compound; space group; method; result
Sr2CrHfO6; I4/m; r2SCAN+U; elastic constant (C16) 9.7 GPa
mercury(II) iodide nitrate; Pnma, #62; r2SCAN+rVV10; "elastic constant (C44) 3.1 GPa; elastic constant (C55) 9.5 GPa; elastic constant (C66) 3.6 GPa"